Formula	Space group	Case	Theory	Result
Pd$_5$La	P6/mmm, No. 191	-	isotropic Eliashberg theory in PBEsol	superconducting temperature by isotropic Eliashberg theory 1.2 K
IrMnO$_4$	I4$_1$md, No. 109	gap: own, wavelength: 365, period: 100, width: 30, height: 150	Meep, on r²SCAN	wire-grid extinction ratio at 365 nm 14.5 dB; wire-grid transmittance at 365 nm 71 %